DFT results

Calculations on a Ti atom (in C8H20N2Ti; bonded to 2 N, and to 2 O of the surface) of the adsorbed product of the step O-H* + O-Ti(NEt2)3* → (O)2Ti(NEt2)2* + HNEt2 (earlier: Ti(NEt2)4 binds at O-H and loses NEt2 as HNEt2) on anatase TiO₂(001) hydroxylated to 4.7 terminal OH groups/nm² (coverage 0.78 per nm²) with HSE06 ΔSCF on r²SCAN+rVV10 geometries (remark: not checked against measurements; the real surface's full reconstruction is left out; the product may have lower forms; less sure for a transition metal in a compound) yield a core-level Ti 2p3/2 binding-energy shift (relative to Ti bonded to 4 N in gaseous Ti(NEt2)4) of 1.56 eV.
With r²SCAN ΔSCF on r²SCAN+rVV10 geometries, we obtain for a surface Ti atom (bonded to 5 N, and to Cl of the adsorbate; 0.1 Å above the adsorbate-free surface's top heavy atom; one of 2 alike) beside the adsorbed product of the step TiCl3* → TiCl2* + Cl* (earlier: TiCl4 dissociates at its bond to Cl) on clean (100)-oriented TiN surface (coverage 0.86 per nm²) (remark: its lab check passed, but had no case like this; the product may have lower forms) a XPS chemical shift of Ti 2p3/2 from the substrate component of 0.59 eV, an initial-state term of ΔEB(Ti 2p3/2) relative to the substrate line of 0.65 eV and a screening component of the substrate-referenced titanium 2p3/2 binding-energy shift of -0.06 eV.